Simulation summary

| crystal | space group | case | functional | remark | result |
|---|---|---|---|---|---|
| BC2P | #25 | - | GGA-PBEsol | - | lowest optical phonon at the zone centre (negative if imaginary) 444.1 cm⁻¹ |
| Al4As3Sb | #160 | - | GGA-PBE | - | lowest optical phonon at the zone centre (negative if imaginary) 48.33 cm⁻¹ |
| ZrAg5 | #216 | - | PET-OMat-S (machine-learned potential) | - | lowest optical phonon at the zone centre (negative if imaginary) 15.09 cm⁻¹ |
| ZrTiPd2Sn2 | #115 | external pressure of 4 GPa | r²SCAN | - | lowest optical phonon at the zone centre (negative if imaginary) 105.1 cm⁻¹ |
| GaNbC2 | #186 | under biaxial strain of +1.5% in the (11-20) plane | MACE-MPA-0 (machine-learned potential) | doubtful: it relaxed to a cell whose proportions differ from the given one's by over 8% | lowest optical phonon at the zone centre (negative if imaginary) 81.79 cm⁻¹ |
| 4H-germanium | #194 | under biaxial strain of +2.25% in the (10-10) plane | GGA-PBEsol | - | lowest optical phonon at the zone centre (negative if imaginary) 47.29 cm⁻¹ |
| Zr2CN | #123 | - | PET-OMat-S (machine-learned potential) | - | lowest optical phonon at the zone centre (negative if imaginary) 211.7 cm⁻¹ |
| CsLiTa2O6 | #123 | - | SevenNet-l3i5 (machine-learned potential) | - | lowest optical phonon at the zone centre (negative if imaginary) -218.0 cm⁻¹ |
| Ag3Sb | #221 | - | PET-OMat-S (machine-learned potential) | - | lowest optical phonon at the zone centre (negative if imaginary) 78.59 cm⁻¹ |
| ZrCoP | #216 | - | GGA-PBE | - | lowest optical phonon at the zone centre (negative if imaginary) 254.6 cm⁻¹; mean electronic relative permittivity 17.71; long-wavelength refractive index (mean over directions) 4.208; birefringence (extraordinary less ordinary index) 0.000 |
| NaNbS2 | #194 | +3% biaxial strain in (10-10), no Poisson relaxation | PET-OMAD-S (machine-learned potential) | - | lowest optical phonon at the zone centre (negative if imaginary) 42.52 cm⁻¹ |
| hcp palladium | - | - | GGA-PBEsol | - | lowest optical phonon at the zone centre (negative if imaginary) 69.10 cm⁻¹ |